Computed values

Compound	Space group	Functional	Ca 3d contribution to N(EF) in states per eV per Ca atom	Zn 3d contribution to N(EF) in states per eV per Zn atom	Al 3p contribution to N(EF) in states per eV per Al atom
Ca2ZnAl	P4/mmm	r2SCAN	0.47	0.006	0.71